First-principles data

monoclinic GaAl₃As₄ (010) (space group No. 8), d_slab = 9.9 Å
functional: HSE06@PBE
computed Eg: 2.1 eV
experiment: bulk Ga0.25Al0.75As (alloy, F-43m): band gap 2.0 eV (300 K, indirect, Schottky barrier photoresponse)

orthorhombic calcium iodide (001) (space group No. 58), d_slab = 9.1 Å
functional: PET-MAD-S 1.6 (machine-learned potential)
surface energy: 0.3 J/m2

monoclinic GeSiN₂O (001) (space group No. 4), d_slab = 14.4 Å
functional: GGA-PBEsol
EA: 3.8 eV

orthorhombic In₂SeS (space group No. 31)
functional: GGA-PBEsol
cell parameter a: 4.038 Å
b lattice parameter: 10.85 Å
c-axis lattice parameter: 4.454 Å